Simulation summary

| Formula | System | Method | Remark | Result |
|---|---|---|---|---|
| substrate-free ZrO<sub>2</sub> film 5 cation layers thick, cut parallel to the (101) plane of the tetragonal P42/nmc crystal | Miller indices referred to a 3.6 × 3.6 × 5.2 Å cell, 4 HF adsorbed per 45 Å² surface cell on each side | PBEsol on r2SCAN+rVV10 geometries | not checked against measurements | γ<sub>surf</sub> (mean of both faces, relative to the crystal and free HF at 0 K) -0.9 J/m²; formation energy relative to monoclinic P21/c bulk and gas-phase HF at 0 K -179.1 meV per cation; energy of the parent bulk crystal relative to the bulk monoclinic (P21/c) phase 78.7 meV per cation; binding energy per adsorbed HF relative to the pristine film (negative for favorable binding) -1.490 eV |
| m-Hf<sub>0.5</sub>Zr<sub>0.5</sub>O<sub>2</sub> (001) slab in vacuum (P21/c, 6 cation layers) | alternating planes of hafnium and zirconium, uptake of 1 HF per 27 Å² cell on each face | PBEsol on r2SCAN+rVV10 geometries | not checked against measurements | γ<sub>surf</sub> (mean of both faces, relative to the crystal and free HF at 0 K) 0.2 J/m²; formation energy relative to monoclinic P21/c bulk and gas-phase HF at 0 K 42.2 meV per cation; energy of the parent bulk crystal relative to the bulk monoclinic (P21/c) phase 0.1 meV per cation; binding energy per adsorbed HF relative to the pristine film (negative for favorable binding) -2.436 eV |
| a free-standing (100) film of 6 cation layers cut from monoclinic (P21/c) HfO2 | with 2 HCl taken up on each face per 27 Å² cell | one-shot HSE06 on r2SCAN+rVV10 orbitals and geometries | not checked against measurements | γ<sub>surf</sub> (mean of both faces, relative to the crystal and free HCl at 0 K) 0.0 J/m²; formation energy relative to monoclinic P21/c bulk and gas-phase HCl at 0 K -12.2 meV per cation; binding energy per adsorbed HCl relative to the pristine film (negative for favorable binding) -1.587 eV |